We ran DFT (LDA) on perovskite-type SrTiO₃ in which hafnium replaces 1 of the titanium atoms in 4 formula units (P4 phase, (001) film, biaxial strain of -2%) (remark: not checked against measurements; for one orientation of the dopants) and found that its calculated electronic band gap is 2.17 eV.